We ran GAM on CrB-type ScSi (ε_[010] = -3%, uniaxial) and found that its density of states within about 0.2 eV of the Fermi energy is 0.466 states/eV per atom, its mean Fermi velocity ⟨v$_{F}$⟩ is 4.922 10⁵ m/s, its E(ε) − E(0) is 15.23 meV per atom and its uniaxial stress (tension positive) is -9.676 GPa.